Computed values

When tetragonal ZrHfSi2O8 in #119 (-4.5% biaxial strain in the (110) plane, other dimensions held) is calculated with DFT (PBEsol), the direction-averaged hole mass mh (harmonic mean) is 2.207 m₀ and the average in-plane normal stress (+ tensile, − compressive) is -29.29 GPa.
When Lu2YAlO6 in I4/m (on the lattice of Lu2ScAlO6) is calculated with DFT (PBEsol), the electron effective mass is 0.55 m₀.
When rhombohedral ZnCs2SeSO6 in #166 is calculated with DFT (PBEsol) (remark: doubtful), the direction-averaged hole mass mh (harmonic mean) is 6.957 m₀.
We ran DFT-LDA on trigonal MoSSe in #164 and found that its total-energy difference E − E(ordered P3m1) is 1.242 meV/atom.
When tetragonal Sn2Ba3 in #96 is calculated with r2SCAN meta-GGA (remark: doubtful: the k-points may have missed a band edge, or a crossing of bands), the electron effective mass is 1.16 m₀.
We ran PET-MAD-S 1.6 (machine-learned potential) on monoclinic ordered In0.5Al0.5Sb in #8 (+1.5% biaxial strain in the (010) plane, other dimensions held) and found that its E_strain is 4.817 meV/atom and its average in-plane normal stress (+ tensile, − compressive) is 1.567 GPa.
We ran PBEsol+D3(BJ) on zinc-blende AlP (-0.8% biaxial strain in the (001) plane) and found that its direction-averaged hole mass mh (harmonic mean) is 0.373 m₀, its E_strain is 1.067 meV/atom and its average in-plane normal stress (+ tensile, − compressive) is -1.036 GPa.
We ran DFT (PBE) on rhombohedral AlInAsSb in #160 (-1% uniaxial strain along [0001]) and found that its E_strain is 0.776 meV/atom and its uniaxial stress (tension positive) is -0.836 GPa.